First-principles data

We ran r2SCAN on a Zn atom (bonded to 4 O; 3.32 Å from the defect) at an O vacancy (charge +2; the missing O was bonded to 1 In, 1 Ga and 1 Zn; nearest metals Zn at 2.2 Å, In at 2.2 Å, Ga at 2.3 Å, Zn at 3.3 Å and In at 3.4 Å) in amorphous multicomponent oxide with In, Ga and Zn cations in a mole ratio of 4:2:3 (remark: such values missed their lab check; a learned potential made the glass; the sign means little, as η is near 1) and found that its quadrupole coupling C_Q of ⁶⁷Zn is 20.6 MHz and its field-gradient asymmetry η is 1.